Crystal & Space group & Method & Volume [Å³/atom] \\
\hline
Ca2HfZrO6 & Fm-3m & r2SCAN & 13.8 \\